First-principles data

[PBEsol+DMFT] Sr3Fe2SnO9 in P-3, neutral Sr vacancy (site 1 of 2), 45-atom cell: largest screened d-shell local moment in the paramagnetic phase = 3.542 μB, largest instantaneous d-shell moment m_inst = 3.733 μB